First-principles data

RPBE on r2SCAN geometries predicts that solute Pt atoms in tungsten hemicarbide (W2C) (P-31m) (chemical-potential range limited by precipitation of the pure elements or by vacancies forming spontaneously, without other compounds as competing phases) (remark: the same calculation in r2SCAN missed its lab check) has an equilibrium activation energy for diffusion by the W vacancy mechanism, relative to its most stable site (W-rich limit) of 3.95 eV and an activation energy for W-vacancy-mediated diffusion at equilibrium under C-rich conditions, referenced to the most stable site of 3.90 eV.